DFT results

Calculations on Co3NiGe4 (space group R3) with DFT-LDA yield an average volume per atom of 11.7 Å³ per atom.

Calculations on orthorhombic SnSi₅ (space group Imm2, #44) with PET-OMat-S (machine-learned potential) yield an average volume per atom of 22.5 Å³ per atom.